Crystal & Symmetry & Case & Functional & Remark & Result \\
\hline
YPdTl & P6̄2m, no. 189 & structure optimized with r2SCAN & HSE & - & ballistic conductance per unit area across the (0001) plane 0.525 ×10¹⁵ S/m²; ballistic conductance per unit area across the (101̄0) plane 0.239 ×10¹⁵ S/m²; ballistic conductance per unit area across the (112̄0) plane 0.240 ×10¹⁵ S/m²; ballistic conductance per unit area across the (101̄1) plane 0.503 ×10¹⁵ S/m² \\
CrB-type VB & Cmcm & r2SCAN structure, axes c < a < b & LAK & - & ballistic conductance per unit area across the (111) plane 0.533 ×10¹⁵ S/m² \\
HfOsP & P6̄2m, no. 189 & structure optimized with r2SCAN & r²SCAN & - & ballistic conductance per unit area across the (0001) plane 0.714 ×10¹⁵ S/m²; ballistic conductance per unit area across the (101̄0) plane 0.296 ×10¹⁵ S/m²; ballistic conductance per unit area across the (112̄0) plane 0.294 ×10¹⁵ S/m²; ballistic conductance per unit area across the (101̄1) plane 0.617 ×10¹⁵ S/m² \\
OsAl & Pm3̄m, no. 221 & - & TASK & not checked against measurements & ballistic conductance per unit area across the (001) plane 1.26 ×10¹⁵ S/m²; ballistic conductance per unit area across the (110) plane 1.36 ×10¹⁵ S/m²; ballistic conductance per unit area across the (111) plane 1.38 ×10¹⁵ S/m²; orientation-averaged ballistic conductance per unit area 1.34 ×10¹⁵ S/m² \\
Bi2Ta3S6 & P63/mcm & r2SCAN structure & r2SCAN + SOC & - & ballistic conductance per unit area across the (0001) plane 0.105 ×10¹⁵ S/m²; ballistic conductance per unit area across the (101̄0) plane 0.194 ×10¹⁵ S/m²; ballistic conductance per unit area across the (112̄0) plane 0.198 ×10¹⁵ S/m²; ballistic conductance per unit area across the (101̄1) plane 0.193 ×10¹⁵ S/m² \\
ReCoB & Pnma & r2SCAN structure, axes b < a < c & r²SCAN & - & ballistic conductance per unit area across the (001) plane 0.497 ×10¹⁵ S/m²; ballistic conductance per unit area across the (100) plane 0.393 ×10¹⁵ S/m²; ballistic conductance per unit area across the (010) plane 0.755 ×10¹⁵ S/m²; ballistic conductance per unit area across the (110) plane 0.683 ×10¹⁵ S/m²; ballistic conductance per unit area across the (101) plane 0.442 ×10¹⁵ S/m²; ballistic conductance per unit area across the (011) plane 0.705 ×10¹⁵ S/m² \\
C49 zirconium disilicide & - & structure optimized with r2SCAN, axes chosen so that b > a > c & HSE & - & ballistic conductance per unit area across the (001) plane 0.372 ×10¹⁵ S/m²; ballistic conductance per unit area across the (100) plane 0.330 ×10¹⁵ S/m²; ballistic conductance per unit area across the (010) plane 0.205 ×10¹⁵ S/m²; ballistic conductance per unit area across the (110) plane 0.326 ×10¹⁵ S/m²; ballistic conductance per unit area across the (101) plane 0.344 ×10¹⁵ S/m²; ballistic conductance per unit area across the (011) plane 0.367 ×10¹⁵ S/m² \\
LaRu₂Ge₂ & I4/mmm, no. 139 & structure optimized with r2SCAN & HSE & - & ballistic conductance per unit area across the (001) plane 0.569 ×10¹⁵ S/m²; ballistic conductance per unit area across the (100) plane 0.310 ×10¹⁵ S/m²; ballistic conductance per unit area across the (110) plane 0.332 ×10¹⁵ S/m²; ballistic conductance per unit area across the (101) plane 0.368 ×10¹⁵ S/m²; ballistic conductance per unit area across the (111) plane 0.340 ×10¹⁵ S/m² \\